Calculated properties

Compound	Case	Functional	Remark	Harmonic vibrational wavenumber ν̃ [cm^-1]
otherwise H-covered Si(110)	band of the Si-H stretch of SiH2 bonded to Cl and Ge (the higher in wavenumber of 2 such; one mode per cell) at the reacting site after the step SiH2Cl2(g) → SiH2Cl* + Cl* (at two bonded surface atoms (bare Si and bare Ge)), 1.3 nm² cell	DFT-PBEsol	the product may have lower forms	2169
SiO₂(101) (α-cristobalite, 4.9 single silanols/nm²)	band of the O-H stretch of hydrogen-bonded OH bonded to Si and Zr (one mode per cell) at the reacting site after the step O-SiMe3* + ZrCl4 → O-ZrCl3* + SiMe3Cl (earlier: SiMe3(NMe2) binds at O-H and loses NMe2 as HNMe2), lateral cell size 1.6 nm²	DFT-PBEsol	such values missed their lab check in r2SCAN+rVV10; the product may have lower forms	3297